Calculated properties

Task: estimate the a collision-limit estimate on ωB97M-V//PBE0-D3(BJ) result for the gas-phase reaction Zr(NMe2)4 → Zr(NMe2)3 + NMe2 (remark: not checked against measurements).
Answer: log10 of an upper bound on the high-pressure rate constant in s⁻¹ (200 °C) -21.2, log10 of an upper bound on the high-pressure rate constant in s⁻¹ (300 °C) -14.1 and log10 of an upper bound on the high-pressure rate constant in s⁻¹ (400 °C) -9.1

Q: What does a collision-limit estimate on PBE0-D3(BJ) give for the gas-phase reaction [Cd(NEtMe)2]2 → 2 Cd(NEtMe)2 (remark: not checked against measurements)?
A: The log10 of an upper bound on the high-pressure rate constant in s⁻¹ (200 °C) is 4.8, the log10 of an upper bound on the high-pressure rate constant in s⁻¹ (300 °C) is 7.5 and the log10 of an upper bound on the high-pressure rate constant in s⁻¹ (400 °C) is 9.4.

Task: estimate the a collision-limit estimate on ωB97M(2)//PBE0-D3(BJ) result for the gas-phase reaction Sn(CF3)Cl3 → SnCl3 + CF3 (remark: not checked against measurements).
Answer: log10 of an upper bound on the high-pressure rate constant in s⁻¹ (200 °C) -7.4, log10 of an upper bound on the high-pressure rate constant in s⁻¹ (300 °C) -2.8 and log10 of an upper bound on the high-pressure rate constant in s⁻¹ (400 °C) 0.5

Task: estimate the a collision-limit estimate on CCSD(T)//PBE0-D3(BJ) result for the gas-phase reaction SiMe3(OMe) → SiMe3 + OMe (remark: not checked against measurements).
Answer: log10 of an upper bound on the high-pressure rate constant in s⁻¹ (200 °C) -35.9, log10 of an upper bound on the high-pressure rate constant in s⁻¹ (300 °C) -26.4 and log10 of an upper bound on the high-pressure rate constant in s⁻¹ (400 °C) -19.7

Task: estimate the a collision-limit estimate on PBE0-D3(BJ) result for the gas-phase reaction V(CF3)Cl3 → VCl3 + CF3 (remark: not checked against measurements).
Answer: log10 of an upper bound on the high-pressure rate constant in s⁻¹ (200 °C) 3.6, log10 of an upper bound on the high-pressure rate constant in s⁻¹ (300 °C) 6.3 and log10 of an upper bound on the high-pressure rate constant in s⁻¹ (400 °C) 8.2

Task: estimate the a collision-limit estimate on CCSD(T)//PBE0-D3(BJ) result for the gas-phase reaction AlH3(NMe3) → AlH3 + NMe3 (remark: not checked against measurements).
Answer: log10 of an upper bound on the high-pressure rate constant in s⁻¹ (200 °C) 2.5, log10 of an upper bound on the high-pressure rate constant in s⁻¹ (300 °C) 5.1 and log10 of an upper bound on the high-pressure rate constant in s⁻¹ (400 °C) 6.9

Task: estimate the a collision-limit estimate on PBE0-D3(BJ) result for the gas-phase reaction WO2F2 → WO2F + F (remark: not checked against measurements).
Answer: log10 of an upper bound on the high-pressure rate constant in s⁻¹ (200 °C) -45.3, log10 of an upper bound on the high-pressure rate constant in s⁻¹ (300 °C) -34.3 and log10 of an upper bound on the high-pressure rate constant in s⁻¹ (400 °C) -26.5

Task: estimate the a collision-limit estimate on CCSD(T)//PBE0-D3(BJ) result for the gas-phase reaction AsEtCl2 → AsCl2 + Et (remark: not checked against measurements).
Answer: log10 of an upper bound on the high-pressure rate constant in s⁻¹ (200 °C) -8.5, log10 of an upper bound on the high-pressure rate constant in s⁻¹ (300 °C) -3.6 and log10 of an upper bound on the high-pressure rate constant in s⁻¹ (400 °C) -0.2